Simulation summary

Formula & Space group & Method & Remark & Mixing enthalpy with respect to P3m1 SnSi3 and P3m1 CSi3 [meV atom⁻¹] \\
\hline
SnCSi6 & #6 & vdW-DF2 & doubtful: it includes the strain energy of another functional's geometry & 39.68 \\